DFT (r2SCAN) predicts that tetragonal Ti$_3$ZrBi$_2$Na$_2$O$_{12}$ (space group P4) has an in-plane strain for the best match to the Si(001) substrate without symmetry breaking of 0.1 %, an area of the smallest cell lattice-matched to silicon (001) to within 2% of 30 Å², an ε$_{misfit}$ for the best simple lattice match to Si(001) without symmetry breaking of 0.1 % and an in-plane strain for the best simple epitaxial match to the silicon (001) substrate of 0.1 %.